{"formula": "InGaAlAs3(10-10) surface", "sg": "P63mc, #186", "case": "film thickness 10.6 Å", "xc": "DFT-LDA", "valence band maximum below the vacuum level [eV]": 4.9}
{"formula": "CoNiB2(100) surface", "sg": "Pmn21, #31", "case": "film thickness 4.5 Å", "xc": "DFT-LDA", "remark": "doubtful: it includes the strain energy of another functional's geometry", "γ_surf [J/m²]": 3.4}
{"formula": "NaCl-type lanthanum arsenide(001) surface", "case": "film thickness 12.4 Å", "xc": "PBE+SOC", "electron work function [eV]": 3.7}
{"formula": "Ga2AlAsSb2", "sg": "P3m1", "case": "(11-20) surface, 6.5 Å film", "xc": "revPBE", "EA [eV]": 4.4}
{"formula": "AlB3N2P2", "sg": "Cm, #8", "case": "two-dimensional (2D) nanosheet, 1L nanosheet", "xc": "PBE+D3(BJ)", "valence band maximum below the vacuum level [eV]": 5.3}
{"formula": "Sb2Se2Te", "sg": "R3m", "case": "sheet, 2 layers", "xc": "HSE03", "computed minimum direct band gap [eV]": 0.537}
{"formula": "VReB4", "sg": "P-6m2, #187", "case": "neutral point defect v_Re, 24 atoms per supercell", "xc": "r2SCAN+rVV10", "density of states within about 0.4 eV of the Fermi energy [states/eV per atom]": 0.422}
{"formula": "TaNbTe8(100) surface", "sg": "P422, #89", "case": "film thickness 13.3 Å", "xc": "DFT (PBE)", "γ_surf [J/m²]": 0.1}
{"formula": "NbSiC2", "sg": "P3m1", "xc": "DFT (PBE)", "density of states within about 0.4 eV of the Fermi energy [states/eV per atom]": 0.366}
{"formula": "HfW2TiSi4", "sg": "Pm", "xc": "DFT (r2SCAN)", "a [Å]": 6.101, "b-axis length [Å]": 4.012, "c lattice constant [Å]": 9.786}
{"formula": "HfNbCN(110) surface", "sg": "P4/mmm, #123", "case": "film thickness 6.7 Å", "xc": "DFT (PBE)", "⟨dNN⟩ [Å]": 2.191, "slab thickness d between the centres of the outermost atoms [Å]": 4.750, "shortest interatomic contact [Å]": 2.086}
{"formula": "Ba2SrCaTi4O12", "sg": "I4/mmm", "xc": "rigid-ion Morse (force field)", "remark": "doubtful: the cell and its end members may not have kept one structure", "BaSrTi2O6–BaCaTi2O6 mixing energy (P4/mmm endmembers as reference) [meV atom⁻¹]": 1.696}